crystal; space group; functional; remark; ΔH_mix relative to Ag2GaBSe4 (I-4) and Ag2GaBTe4 (I-4) [meV per atom]
Ag2GaBTe3Se; P1; vdW-DF3-opt2; doubtful: it includes the strain energy of another functional's geometry; 7.241
Ag2GaBTeSe3; P1; vdW-DF3-opt2; doubtful: it includes the strain energy of another functional's geometry; 5.329